Crystal, Symmetry, System, Functional, Remark, top zone-centre optical mode [1/cm]
ZrV3C4, Pm-3m, -, WC, without LO-TO splitting, 789
LaRh2Si2P, I4/mmm, -, HSE, without LO-TO splitting, 438
Hg3WN4, I-42m, -, PET-MAD-S 1.6 (machine-learned potential), without LO-TO splitting, 848
fluorite-type PtIn2, -, under +4.5% shear between [110] and [001], N12, without LO-TO splitting, 141